compound & space group & case & functional & calculated bandgap [eV] & experimental value \\
\hline
VNiAs & Pnma & +3% uniaxial strain along [100] & LDA & 0.00 & - \\
Sb3AlN2As2 & P3m1 & - & PBEsol & 0.00 & - \\
GeSi5 & P2/c & (001) biaxial strain, ε = +2% & HSE06 & 0.76 & - \\
C4H8N10O8 & P-1 & (010) biaxial strain, ε = +1.6% & ωB97X & 8.60 & - \\
Ge2SeTe & Pmn2_1 & (010) biaxial strain, ε = -1.2% & B1WC & 0.76 & - \\
stannite Cu2ZnSiTe4 & I-42m & -1.5% uniaxial strain along [110] & HSE06 & 1.01 & unstrained Cu2ZnSiTe4 (stannite, I-42m): band gap 1.47 eV (300 K, direct) \\
C20Br14N4 & P-1 & at 3 GPa & HLE17 & 1.36 & - \\
TiGeSe & P4/nmm & - & BEEF-vdW & 0.00 & - \\
ZrHf4S9Se & P3m1 & - & vdW-DF & 0.52 & - \\
AsOF & P2_1 & initial structure: P21 & HSE06+D3(BJ) & 5.32 & - \\
Nb7Mo & P4/mmm & +0.75% biaxial strain in the (110) plane & HSE06 & 0.00 & - \\
RuHf11 & Immm & (010) biaxial strain, ε = -1.2% & PBEsol & 0.00 & - \\
NbCa2N3 & C2/c & - & HSE06 & 3.39 & - \\
CdMnSrP & P4/nmm & lattice parameters set to SrMnZnP values & HSE06 & 0.00 & - \\
Sc3IrRhPb & P4mm & - & BEEF-vdW & 0.00 & - \\
InAlO3 & R3c & -2% biaxial strain in the (10-10) plane & GW (G0W0 from HSE06) & 4.87 & - \\